DFT (LDA) run on uncharged 180° domain wall in an SnS-type monolayer of Sn2STe (Sn and S above, Sn and Te below), initial guess with the wall lying between two rows, two walls every 6 cells (remark: not checked against measurements; the wall may be at a saddle, and functionals differ widely) finished: domain wall energy (negative if stripe domains are favored) = 25.73 meV/Å, maximum polar displacement between domain walls normalized to the single-domain value = 0.95
r²SCAN+rVV10 run on an uncharged 180° domain wall in an NbOI2-type monolayer of NbOClBr (Cl above, Br below), started between two pairs of chains, two walls per 2 cells (remark: not checked against measurements; the wall may be at a saddle, and functionals differ widely) finished: domain wall energy (negative if stripe domains are favored) = 0.13 meV/Å, maximum polar displacement between domain walls normalized to the single-domain value = 0.99
r²SCAN+rVV10 run on an uncharged 180° domain wall in an SnS-type monolayer of Pb2SeTe (Pb and Se above, Pb and Te below), started on a row with a lower metal, two walls per 6 cells (remark: not checked against measurements; the wall may be at a saddle, and functionals differ widely) finished: domain wall energy (negative if stripe domains are favored) = 6.94 meV/Å, maximum polar displacement between domain walls normalized to the single-domain value = 0.78
r²SCAN+rVV10 run on uncharged 180° wall between polar domains in SnS-structured monolayer GeS, at +4% strain along the armchair axis with the other axis held, started on a row with an upper metal, two walls per 6 cells (remark: not checked against measurements; the wall may be at a saddle, and functionals differ widely) finished: domain wall energy (negative if stripe domains are favored) = 248.64 meV/Å, maximum polar displacement between domain walls normalized to the single-domain value = 1.08
r²SCAN+rVV10 run on uncharged 180° wall between polar domains in SnS-structured monolayer GeSe, at -2% strain along the armchair axis with the other axis held, started between two rows, two walls per 10 cells (remark: not checked against measurements; the wall may be at a saddle, and functionals differ widely) finished: domain wall energy (negative if stripe domains are favored) = 155.07 meV/Å, wall width from the steepest gradient between rows = 3.7 Å, maximum polar displacement between domain walls normalized to the single-domain value = 1.02
r²SCAN+rVV10 run on uncharged 180° domain wall in an SnS-type monolayer of Ge2SSe (Ge and S above, Ge and Se below), initial guess with the wall lying between two rows, two walls every 6 cells (remark: not checked against measurements; the wall may be at a saddle, and functionals differ widely) finished: domain wall energy (negative if stripe domains are favored) = 176.51 meV/Å, maximum polar displacement between domain walls normalized to the single-domain value = 1.02
r²SCAN+rVV10 run on uncharged 180° domain wall in an NbOI2-type monolayer of NbOFCl (Cl and F on alternate bridges, with the metals paired across Cl), started within a pair of chains, two walls per 2 cells (remark: not checked against measurements; the wall may be at a saddle, and functionals differ widely) finished: domain wall energy (negative if stripe domains are favored) = -1.08 meV/Å, maximum polar displacement between domain walls normalized to the single-domain value = 1.03